[HSE06 on r²SCAN geometries] amorphous InGaO_x (In/Ga = 2/1), In atom (bonded to 7 O; 3.17 Å from the defect) at interstitial H (charge -1; as H on metal; nearest metals Ga at 1.6 Å, In at 2.1 Å, In at 2.6 Å, In at 3.2 Å and In at 3.5 Å) (remark: such values missed their lab check, which had only other elements; a learned potential made the glass; usually not the lowest form at this charge): quadrupole coupling C_Q of ¹¹⁵In = -389 MHz
[HSE06 on r²SCAN geometries] amorphous 2:3:1 indium-gallium-zinc oxide, In atom (bonded to 6 O; 2.90 Å from the defect) at interstitial H (charge +1; as a hydroxyl; nearest metals Ga at 2.5 Å, Zn at 2.6 Å, Zn at 2.8 Å, In at 2.9 Å and In at 2.9 Å) (remark: such values missed their lab check, which had only other elements; a learned potential made the glass): quadrupole coupling C_Q of ¹¹⁵In = -129 MHz
[r2SCAN meta-GGA] amorphous 5:1:3 indium-gallium-zinc oxide, In atom (bonded to 6 O; 3.71 Å from the defect) at interstitial H (charge -1; as H on metal; nearest metals In at 1.8 Å, In at 2.0 Å, Zn at 2.5 Å, Zn at 2.7 Å and In at 2.9 Å) (remark: such values missed their lab check, which had only other elements; a learned potential made the glass; usually not the lowest form at this charge; the sign means little, as η is near 1): quadrupole coupling C_Q of ¹¹⁵In = -181 MHz, field-gradient asymmetry η = 0.96
[r2SCAN meta-GGA] amorphous InZnO_x (In/Zn = 5/1), In atom (bonded to 6 O; 3.57 Å from the defect) at interstitial H (charge -1; as H on metal; nearest metals Zn at 1.7 Å, In at 1.9 Å, In at 2.3 Å, In at 3.1 Å and In at 3.4 Å) (remark: such values missed their lab check, which had only other elements; a learned potential made the glass; usually not the lowest form at this charge): quadrupole coupling C_Q of ¹¹⁵In = 168 MHz, field-gradient asymmetry η = 0.68
[LAK on r²SCAN geometries] amorphous 2:1:3 indium-gallium-zinc oxide, In atom (bonded to 5 O and 1 H; to 6 O without the defect; 2.19 Å from the defect) at an O vacancy holding one H (charge -1; as H on metal; the missing O was bonded to 2 In, 1 Ga and 1 Zn; nearest metals In at 2.0 Å, In at 2.2 Å, Zn at 2.5 Å, Ga at 3.0 Å and Zn at 3.1 Å) (remark: such values missed their lab check, which had only other elements; a learned potential made the glass; metals trap two of the electrons, and in HSE06 such forms are almost never as stable as charge +1): quadrupole coupling C_Q of ¹¹⁵In = 210 MHz
[r²SCAN with semicore states] amorphous InGaO_x (In/Ga = 3/1), In atom (bonded to 6 O at 2.07 to 2.41 Å), defect-free quenched configuration #8 (remark: such values missed their lab check, which had only other elements; a learned potential made the glass; the sign means little, as η is near 1): quadrupole coupling C_Q of ¹¹⁵In = 160 MHz
[HSE06 on r²SCAN geometries] amorphous In-Zn oxide (In:Zn = 1:5), In atom (bonded to 5 O; 3.57 Å from the defect) at an O vacancy (charge +2; the missing O was bonded to 1 In and 3 Zn; nearest metals Zn at 2.0 Å, Zn at 2.2 Å, Zn at 2.5 Å, In at 2.6 Å and In at 3.3 Å) (remark: such values missed their lab check, which had only other elements; a learned potential made the glass): quadrupole coupling C_Q of ¹¹⁵In = -239 MHz
[LAK on r²SCAN geometries] amorphous 3:1:2 indium-gallium-zinc oxide, In atom (bonded to 7 O; to 6 O without the defect; 3.12 Å from the defect) at interstitial H (charge -1; as a hydroxyl; nearest metals Zn at 2.6 Å, In at 2.8 Å, Ga at 2.8 Å, In at 2.8 Å and Zn at 2.9 Å) (remark: such values missed their lab check, which had only other elements; a learned potential made the glass; it may ionize in a larger cell; metals trap two of the electrons, and in HSE06 such forms are almost never as stable as charge +1; the sign means little, as η is near 1): quadrupole coupling C_Q of ¹¹⁵In = 209 MHz
[HSE06 on r²SCAN geometries] amorphous In-Ga-Zn oxide (In:Ga:Zn = 3:2:1), In atom (bonded to 5 O; 2.68 Å from the defect) at interstitial H (charge -1; as H on metal; nearest metals In at 1.9 Å, In at 2.2 Å, In at 2.7 Å, In at 2.8 Å and Ga at 2.9 Å) (remark: such values missed their lab check, which had only other elements; a learned potential made the glass; usually not the lowest form at this charge): quadrupole coupling C_Q of ¹¹⁵In = 286 MHz
[r²SCAN with semicore states] amorphous 4:1:1 indium-gallium-zinc oxide, In atom (bonded to 6 O at 2.06 to 2.43 Å), defect-free quenched configuration #5 (remark: such values missed their lab check, which had only other elements; a learned potential made the glass): quadrupole coupling C_Q of ¹¹⁵In = 339 MHz
[r2SCAN meta-GGA] amorphous InGaO_x (In/Ga = 1/5), In atom (bonded to 6 O; 2.94 Å from the defect) at interstitial H (charge +1; as a hydroxyl; nearest metals Ga at 2.3 Å, In at 2.6 Å, Ga at 2.7 Å, In at 2.9 Å and In at 2.9 Å) (remark: such values missed their lab check, which had only other elements; a learned potential made the glass): quadrupole coupling C_Q of ¹¹⁵In = 342 MHz, field-gradient asymmetry η = 0.50
[LAK on r²SCAN geometries] amorphous InZnO_x (In/Zn = 2/1), In atom (bonded to 6 O at 2.07 to 2.31 Å), defect-free quenched configuration #5 (remark: such values missed their lab check, which had only other elements; a learned potential made the glass): quadrupole coupling C_Q of ¹¹⁵In = -155 MHz
[HSE06 on r²SCAN geometries] amorphous 1:3:6 indium-gallium-zinc oxide, In atom (bonded to 5 O; 3.01 Å from the defect) at interstitial H (charge -1; as a hydroxyl; nearest metals Ga at 2.5 Å, Zn at 2.5 Å, In at 3.0 Å, In at 3.0 Å and Ga at 3.0 Å) (remark: such values missed their lab check, which had only other elements; a learned potential made the glass; it may ionize in a larger cell; metals trap two of the electrons, and in HSE06 such forms are almost never as stable as charge +1): quadrupole coupling C_Q of ¹¹⁵In = -226 MHz
[LAK on r²SCAN geometries] amorphous 3:1:1 indium-gallium-zinc oxide, In atom (bonded to 6 O; 3.81 Å from the defect) at an O vacancy holding two H (charge +2; as one H on metal and a hydroxyl; the missing O was bonded to 2 In and 1 Ga; nearest metals Ga at 1.7 Å, In at 2.3 Å, In at 2.9 Å, In at 3.3 Å and Zn at 3.4 Å) (remark: such values missed their lab check, which had only other elements; a learned potential made the glass; includes a lasting rearrangement of the glass): quadrupole coupling C_Q of ¹¹⁵In = -245 MHz
[LAK on r²SCAN geometries] a-InGaZnO₄ obtained at a quenching rate of 3 K ps⁻¹, In atom (bonded to 5 O; 2.84 Å from the defect) at an O vacancy holding two H (charge +2; as one H on metal and a hydroxyl; the missing O was bonded to 2 In and 2 Zn; nearest metals In at 2.1 Å, In at 2.1 Å, Zn at 2.2 Å, Zn at 2.5 Å and Ga at 3.4 Å) (remark: such values missed their lab check, which had only other elements; a learned potential made the glass): quadrupole coupling C_Q of ¹¹⁵In = 261 MHz
[LAK on r²SCAN geometries] amorphous In-Ga-Zn oxide (In:Ga:Zn = 2:1:1), In atom (with a share of the trapped electrons; neighbours O at 2.19, 2.25, 2.25, 2.31 and 2.32 Å; nearest metal In at 2.85 Å; 3.73 Å from the defect) at an O vacancy holding one H (charge -1; as H on metal; the missing O was bonded to 1 In and 2 Ga; nearest metals Ga at 1.9 Å, Ga at 2.0 Å, In at 2.3 Å, In at 3.0 Å and Zn at 3.5 Å) (remark: such values missed their lab check, which had only other elements; a learned potential made the glass; it may ionize in a larger cell; metals trap two of the electrons, and in HSE06 such forms are almost never as stable as charge +1): quadrupole coupling C_Q of ¹¹⁵In = -223 MHz, field-gradient asymmetry η = 0.30
[r²SCAN with semicore states] amorphous InZnO_x (In/Zn = 1/1), In atom (bonded to 6 O at 2.09 to 2.51 Å), defect-free quenched configuration #5 (remark: such values missed their lab check, which had only other elements; a learned potential made the glass): quadrupole coupling C_Q of ¹¹⁵In = 273 MHz
[LAK on r²SCAN geometries] amorphous 1:4:1 indium-gallium-zinc oxide, In atom (bonded to 5 O; 3.68 Å from the defect) at an O vacancy (charge +2; the missing O was bonded to 2 Ga and 1 Zn; nearest metals Ga at 1.9 Å, Zn at 2.1 Å, Ga at 2.6 Å, Ga at 3.4 Å and Ga at 3.4 Å) (remark: such values missed their lab check, which had only other elements; a learned potential made the glass; includes a lasting rearrangement of the glass): quadrupole coupling C_Q of ¹¹⁵In = -73 MHz
[HSE06 on r²SCAN geometries] amorphous In-Ga-Zn oxide (In:Ga:Zn = 5:1:6), In atom (bonded to 5 O; 3.59 Å from the defect) at an O vacancy with one H 2.7 Å away (charge -1; as H on metal; the missing O was bonded to 1 In and 3 Zn; the metals nearest to the vacant site are Zn at 1.6 Å, Zn at 1.8 Å, In at 2.0 Å, Zn at 2.2 Å and Zn at 3.1 Å) (remark: such values missed their lab check, which had only other elements; a learned potential made the glass; it may ionize in a larger cell; metals trap two of the electrons, and in HSE06 such forms are almost never as stable as charge +1): quadrupole coupling C_Q of ¹¹⁵In = -220 MHz
[LAK on r²SCAN geometries] amorphous 10:1:1 indium-gallium-zinc oxide, In atom (bonded to 5 O; 3.48 Å from the defect) at an O vacancy holding one H (charge -1; as H on metal; the missing O was bonded to 3 In and 1 Zn; nearest metals In at 2.1 Å, In at 2.1 Å, Zn at 2.2 Å, In at 2.6 Å and Zn at 3.7 Å) (remark: such values missed their lab check, which had only other elements; a learned potential made the glass; it may ionize in a larger cell; metals trap two of the electrons, and in HSE06 such forms are almost never as stable as charge +1): quadrupole coupling C_Q of ¹¹⁵In = -165 MHz
[LAK on r²SCAN geometries] amorphous form of In₂O₃, In atom (bonded to 6 O at 2.01 to 2.60 Å), defect-free quenched configuration #5 (remark: such values missed their lab check, which had only other elements; a learned potential made the glass): quadrupole coupling C_Q of ¹¹⁵In = -388 MHz
[r²SCAN with semicore states] amorphous InGaO_x (In/Ga = 1/1), In atom (bonded to 5 O at 2.05 to 2.17 Å), defect-free quenched configuration #5 (remark: such values missed their lab check, which had only other elements; a learned potential made the glass; the sign means little, as η is near 1): quadrupole coupling C_Q of ¹¹⁵In = -91 MHz
[r2SCAN meta-GGA] amorphous InZnO_x (In/Zn = 1/3), In atom (bonded to 6 O; 3.34 Å from the defect) at an O vacancy with one H 2.1 Å away (charge -1; as H on metal; the missing O was bonded to 2 In and 2 Zn; the metals nearest to the vacant site are Zn at 1.7 Å, In at 2.0 Å, Zn at 2.3 Å, In at 2.6 Å and Zn at 2.6 Å) (remark: such values missed their lab check, which had only other elements; a learned potential made the glass; it may ionize in a larger cell; metals trap two of the electrons, and in HSE06 such forms are almost never as stable as charge +1): quadrupole coupling C_Q of ¹¹⁵In = 133 MHz, field-gradient asymmetry η = 0.03
[r2SCAN meta-GGA] amorphous 2:1:2 indium-gallium-zinc oxide, In atom (bonded to 5 O; 2.76 Å from the defect) at interstitial H (charge +1; as a hydroxyl; nearest metals Zn at 2.5 Å, In at 2.7 Å, Zn at 2.7 Å, In at 2.8 Å and In at 3.5 Å) (remark: such values missed their lab check, which had only other elements; a learned potential made the glass; includes a lasting rearrangement of the glass): quadrupole coupling C_Q of ¹¹⁵In = -71 MHz, field-gradient asymmetry η = 0.63